Computed values

Q: What does r2SCAN give for vanadium on the Ta site (site 1 of 5) in Ta<sub>5</sub>NbN<sub>6</sub> in Pm (1 in 10)?
A: The near-Fermi-level density of states (DOS, window half-width ≈ 0.4 eV) is 0.129 states/eV per atom.

Task: estimate the PBE result for a neutral B interstitial defect (B<sub>i</sub>) in NbAl<sub>12</sub> in Im-3 (26-atom cell).
Answer: near-Fermi-level density of states (DOS, window half-width ≈ 0.4 eV) 0.384 states/eV per atom

Q: What does PBEsol give for In on the Al site (InAl) (11-fold site) in Pt<sub>2</sub>Al<sub>3</sub> in P-3m1 (1 in 18)?
A: The near-Fermi-level density of states (DOS, window half-width ≈ 0.4 eV) is 0.191 states/eV per atom.

Q: What does PBE give for Sb on the Ge site (SbGe) (4-fold site) in Ge<sub>3</sub>C in C2/m (3.33% Sb)?
A: The near-Fermi-level density of states (DOS, window half-width ≈ 0.4 eV) is 0.131 states/eV per atom.

Q: What does PW91 give for Pd<sub>3</sub>PtAl<sub>3</sub>Ge in R3?
A: The near-Fermi-level density of states (DOS, window half-width ≈ 0.4 eV) is 0.222 states/eV per atom.

Q: What does optB88-vdW give for Co on the Ni site (CoNi) (site 2 of 5) in MnFe<sub>3</sub>Ni<sub>12</sub> in P4/mmm (8.33% Co)?
A: The near-Fermi-level density of states (DOS, window half-width ≈ 0.4 eV) is 0.959 states/eV per atom, the DOS spin polarization near E<sub>F</sub> is -33.93 %, the net spin magnetisation per cell is 19.18 μ_B and the highest spin moment of any atom is 2.959 μ_B.

Task: estimate the PBE+D3(BJ) result for As substituting for Te (site 1 of 2) in MoSeTe in Pmn21 (25% As).
Answer: near-Fermi-level density of states (DOS, window half-width ≈ 0.4 eV) 0.346 states/eV per atom

Task: estimate the r2SCAN result for Sb on the Te site (SbTe) (next to 3 Ti) in a sheet of TiPtSe<sub>2</sub>Te<sub>2</sub> (1 in 8).
Answer: near-Fermi-level density of states (DOS, window half-width ≈ 0.4 eV) 0.292 states/eV per atom

Q: What does AM05 give for HfN in Immm?
A: The near-Fermi-level density of states (DOS, window half-width ≈ 0.4 eV) is 0.295 states/eV per atom.

Q: What does GFN1-xTB (tight binding) give for a neutral Mo-on-W antisite (site 1 of 2) in NbW2MoS8 in P3m1 (36-atom cell)?
A: The near-Fermi-level density of states (DOS, window half-width ≈ 0.4 eV) is 0.252 states/eV per atom.

Q: What does PBE give for PbSiGe<sub>2</sub> in Pmn2<sub>1</sub>?
A: The near-Fermi-level density of states (DOS, window half-width ≈ 0.4 eV) is 0.138 states/eV per atom.

Q: What does PBE give for Zn on the Co site (ZnCo) (site 2 of 3) in Cu<sub>3</sub>Co<sub>3</sub>S<sub>4</sub>Se<sub>2</sub> in P3m1 (1 in 9)?
A: The near-Fermi-level density of states (DOS, window half-width ≈ 0.4 eV) is 0.676 states/eV per atom, the DOS spin polarization near E<sub>F</sub> is -9.30 %, the net spin magnetisation per cell is 4.289 μ_B and the highest spin moment of any atom is 0.925 μ_B.

Q: What does PBE give for S on the N site (SN) in Nb<sub>2</sub>CN in Imm2 (1 in 8)?
A: The near-Fermi-level density of states (DOS, window half-width ≈ 0.4 eV) is 0.482 states/eV per atom.

Q: What does PBE+D4 give for Ga<sub>4</sub>AsBi<sub>3</sub> in Amm2?
A: The near-Fermi-level density of states (DOS, window half-width ≈ 0.4 eV) is 0.159 states/eV per atom.

Task: estimate the PBE result for ordered Si<sub>0.5</sub>Sn<sub>0.375</sub>Ge<sub>0.125</sub> in P-43m.
Answer: near-Fermi-level density of states (DOS, window half-width ≈ 0.4 eV) 0.038 states/eV per atom, modulus of rigidity (Hill average) 39.86 GPa, E<sub>Hill</sub> 97.48 GPa, ω<sub>max</sub>(Γ) of the simulation cell 347.4 cm^-1, alloy formation enthalpy from the F-43m parent compounds SiGe and SiSn 23.84 meV atom⁻¹ and Poisson's ratio (Hill) 0.223

Q: What does LDA give for a neutral Ag monovacancy (VAg) in AgScBr<sub>4</sub> in R-3m (24-atom cell)?
A: The near-Fermi-level density of states (DOS, window half-width ≈ 0.4 eV) is 0.829 states/eV per atom.

Q: What does LAK give for Ga on the Al site (GaAl) in Re<sub>3</sub>Al in Cmcm (1 in 6)?
A: The near-Fermi-level density of states (DOS, window half-width ≈ 0.4 eV) is 0.586 states/eV per atom.

Task: estimate the GFN1-xTB (tight binding) result for the neutral Nb self-interstitial (Nb<sub>i</sub>) in Nb<sub>5</sub>Se<sub>4</sub> in I4/m (27-atom cell).
Answer: near-Fermi-level density of states (DOS, window half-width ≈ 0.4 eV) 1.624 states/eV per atom

Q: What does PBEsol give for TaMoS2Te2 in P-6m2 (remark: doubtful)?
A: The near-Fermi-level density of states (DOS, window half-width ≈ 0.4 eV) is 0.552 states/eV per atom.

Q: What does PBEsol give for a neutral W monovacancy (VW) (site 2 of 2) in W<sub>3</sub>Ag in P2/m (24-atom cell)?
A: The near-Fermi-level density of states (DOS, window half-width ≈ 0.4 eV) is 0.697 states/eV per atom.

Q: What does PBE give for P on the Ge site (PGe) (next to 4 Pb) in SnPb<sub>2</sub>CGe<sub>2</sub> in P3m1 (25% P)?
A: The near-Fermi-level density of states (DOS, window half-width ≈ 0.4 eV) is 0.311 states/eV per atom.

Task: estimate the PBEsol result for a neutral C-on-Si antisite (next to 4 Si) in CSi3 in P-4m2 (32-atom cell).
Answer: near-Fermi-level density of states (DOS, window half-width ≈ 0.4 eV) 0.125 states/eV per atom

Task: estimate the PW91 result for Mo on the Mn site (MoMn) in L10 MnGa in P4/mmm (under +1.5% of biaxial strain in the (001) plane, 12.5% Mo).
Answer: near-Fermi-level density of states (DOS, window half-width ≈ 0.4 eV) 0.573 states/eV per atom, DOS spin polarization near E<sub>F</sub> -18.60 %, net spin magnetisation per cell 18.03 μ_B and highest spin moment of any atom 2.619 μ_B

Q: What does LAK give for the neutral Sn self-interstitial (Sn<sub>i</sub>) in Sn<sub>4</sub>As<sub>3</sub> in R-3m (28-atom cell) (remark: doubtful)?
A: The near-Fermi-level density of states (DOS, window half-width ≈ 0.4 eV) is 0.253 states/eV per atom.